DFT results

Task: estimate the DFT-PBEsol result for a 5-atom Al cluster on bare InP(110) (unreacted with the surface) (remark: the same calculation in r2SCAN+rVV10 missed its lab check; may include a change of the surface itself; rests on an intact structure that is metastable against reacting with the surface; the flat form isn't level).
Answer: energy of the heaped or upright form less the flat-lying form 0.21 eV

Task: estimate the ωB97M-V//ωB97X-D3(BJ) result for gaseous MoCl(OtBu) (name: (tert-butoxo)chloromolybdenum) (remark: not checked against measurements).
Answer: adiabatic ionisation energy 7.16 eV